{"compound": "RbMgMnCl6", "space_group": "No. 5", "system": "(100) facet, film thickness 13.0 Å", "method": "DFT-r2SCAN", "computed band gap [eV]": 0.84}
{"compound": "ZrTi2V2N5", "space_group": "No. 166", "system": "S replacing N (next to 6 V), 1 out of 20", "method": "vdW-DF2", "remark": "doubtful: the cells may be in different spin or electronic states, so their differences needn't come from the stated change", "density of states within about 0.4 eV of the Fermi level [states/eV per atom]": 0.490}
{"compound": "BaMnP2Se8", "space_group": "No. 147", "method": "DFT-PBEsol", "elastic constant C44 [GPa]": 20.86, "largest spin moment on one atom [μB]": 2.579, "Poisson's ratio (Hill average)": 0.204, "longitudinal speed of sound in a polycrystal [km/s]": 3.457, "transverse speed of sound in a polycrystal [km/s]": 2.107, "elastic Debye temperature [K]": 241.8}
{"compound": "ordered BaMg0.5Zn1.5Au2", "space_group": "No. 115", "method": "r²SCAN+D3(BJ)", "density of states within about 0.4 eV of the Fermi level [states/eV per atom]": 0.490}
{"compound": "Pd5SnTe2", "space_group": "I4/mmm", "method": "optB88-vdW", "remark": "doubtful: it includes the strain energy of another functional's geometry", "energy of formation [eV/atom]": -0.25}
{"compound": "β-sodium azide", "system": "(11-20) facet, film thickness 10.9 Å", "method": "DFT-PBEsol", "electron affinity [eV]": 1.40}
{"compound": "Co2PtTe6", "space_group": "No. 162", "system": "(11-20) facet, film thickness 13.4 Å", "method": "HSE03", "work function [eV]": 5.32}
{"compound": "half-Heusler ZrIrAs", "system": "(110) facet, film thickness 17.2 Å", "method": "mTASK", "electron affinity [eV]": 3.10}
{"compound": "Sc5RhPd4", "space_group": "No. 123", "system": "neutral antisite Sc on the Pd sublattice (14-fold site), 40 atoms per supercell", "method": "DFT-r2SCAN", "density of states within about 0.4 eV of the Fermi level [states/eV per atom]": 0.685}
{"compound": "Sc4CdZnO8", "space_group": "F-43m", "system": "neutral Cd-on-Sc antisite, 28-atom cell", "method": "DFT-PBEsol", "remark": "doubtful: the moment doesn't fit the electron count, so bands are partly filled on this k-mesh", "net spin moment of the cell [μB]": 0.778, "largest spin moment on one atom [μB]": 0.139}
{"compound": "SnBi2As", "space_group": "C2/m", "method": "optPBE-vdW", "density of states within about 0.4 eV of the Fermi level [states/eV per atom]": 0.582}
{"compound": "Hf4AlC2Te", "space_group": "No. 187", "system": "neutral vacant Hf site (site 1 of 2), 32 atoms per supercell", "method": "MGGAC", "density of states within about 0.4 eV of the Fermi level [states/eV per atom]": 0.297}
{"compound": "Pb2TaRuO6", "space_group": "No. 148", "system": "(11-20) facet, film thickness 8.5 Å", "method": "r²SCAN+rVV10", "remark": "doubtful: it includes the strain energy of another functional's geometry", "surface energy [J/m2]": 1.46}
{"compound": "ZrIn2Al", "space_group": "No. 139", "method": "DFT-PBEsol", "density of states within about 0.4 eV of the Fermi level [states/eV per atom]": 0.353}
{"compound": "TiRu2Ge", "system": "(110) thin film, thickness ≈ 8 Å, Si substituted for the outermost Ge", "method": "WC", "work function [eV]": 4.33}
{"compound": "HfSn4S6Se4", "space_group": "No. 156", "system": "neutral vacant Se site (site 3 of 4), 45 atoms per supercell", "method": "HISS+SOC", "computed widest gap near the Fermi level [eV]": 1.166, "computed gap between filled and empty levels [eV]": 1.166}
{"compound": "PdSeO3 (palladium selenite)", "space_group": "No. 12", "system": "nanosheet, thickness of 2 layers", "method": "DFT-HSE06", "electron affinity [eV]": 4.01}
{"compound": "orthorhombic SZO", "space_group": "No. 62", "method": "r²SCAN+rVV10", "computed widest gap near the Fermi level [eV]": 4.296, "computed gap between filled and empty levels [eV]": 4.296}
{"compound": "A15 V3Sn", "space_group": "Pm-3n", "system": "As substituting for Sn, 1 in 8", "method": "PET-MAD-S 1.6 (machine-learned potential)", "substitution energy [eV]": -1.62}
{"compound": "YRhAu2", "space_group": "No. 139", "system": "neutral antisite Y on the Au sublattice, 36-atom cell, μi = μi(pure element)", "method": "r²SCAN+SOC", "remark": "doubtful: it includes the strain energy of another functional's geometry", "defect formation energy [eV]": -0.20}
{"compound": "BeCN2", "space_group": "I-4m2", "system": "B substituting for C, 1 in 9", "method": "DFT-r2SCAN", "lattice constant a [Å]": 2.959, "lattice constant c [Å]": 8.640, "mean distance from the doped site to its 2 nearest neighbours [Å]": 1.319, "change in volume per atom [%]": 0.097}
{"compound": "CsNbCl6 (cesium hexachloroniobate(V))", "space_group": "No. 166", "system": "Hf replacing Nb, 1 out of 4", "method": "DFT-r2SCAN", "net spin moment of the cell [μB]": 1, "largest spin moment on one atom [μB]": 0.110}
{"compound": "Ca2Pd6Ga", "space_group": "No. 12", "system": "Zn replacing Pd (11-fold site), 1 out of 24", "method": "DFT-HSE06", "density of states within about 0.4 eV of the Fermi level [states/eV per atom]": 0.259}
{"compound": "Ru2NiAl2", "space_group": "No. 107", "system": "neutral antisite Ni on the Al sublattice (14-fold site), 25 atoms per supercell", "method": "DFT-HSE06", "density of states within about 0.4 eV of the Fermi level [states/eV per atom]": 0.680}
{"compound": "InSb3Se6", "space_group": "No. 11", "system": "(010) facet, film thickness 6.1 Å", "method": "DFT-PBEsol", "computed smallest direct gap [eV]": 0.275}
{"compound": "Cs2AuP", "space_group": "No. 63", "method": "DFT-r2SCAN", "hole mass (harmonic mean over directions) [m_e]": 0.820, "shear modulus (Hill average) [GPa]": 5.81, "Young's modulus (Hill average) [GPa]": 15.84, "Poisson's ratio (Hill average)": 0.363, "longitudinal speed of sound in a polycrystal [km/s]": 2.157, "transverse speed of sound in a polycrystal [km/s]": 1.000}
{"compound": "Ta2O5 (tantala)", "space_group": "No. 65", "system": "S replacing O (site 3 of 3), 1 out of 30", "method": "DFT-PBEsol", "substitution energy [eV]": 4.02}
{"compound": "HfTaSe2Te2", "space_group": "P2/m", "system": "Lu substituting for Hf, 1 in 4", "method": "HISS", "density of states within about 0.4 eV of the Fermi level [states/eV per atom]": 0.290}
{"compound": "Ti2TaZn6", "space_group": "No. 191", "system": "neutral antisite Ta on the Zn sublattice, 27 atoms per supercell", "method": "HLE17", "density of states within about 0.4 eV of the Fermi level [states/eV per atom]": 0.835}
{"compound": "Ca3MnN3", "space_group": "Cmcm", "method": "r²SCAN+rVV10", "largest spin moment on one atom [μB]": 1.653}
{"compound": "Hf3Ti3Ge2Si", "space_group": "No. 189", "system": "(10-10) facet, film thickness 12.1 Å", "method": "DFT-HSE06", "work function [eV]": 3.70}
{"compound": "WSTe", "space_group": "No. 6", "method": "PET-OMat-S+D3(BJ) (machine-learned potential)", "volume [Å³/atom]": 21.0}